Computed values

reaction Ru(CH3)Cp(CO)2* → Ru(CH3)Cp(CO)* + CO* on Ru(0001) precovered with 10.1 H per nm², periodic surface cell of 1.59 square nanometres | optB88-vdW//rev-vdW-DF2 (remark: the same calculation in rev-vdW-DF2 missed its lab check on clean surfaces' barriers; the search may have missed a lower arrangement of the layer) | energy barrier for the surface reaction from the adsorbed initial state: 0.16 eV | ETS − E(gas-phase reactant): -2.19 eV | ETS(covered) − ETS(clean), both relative to the gas phase: 0.39 eV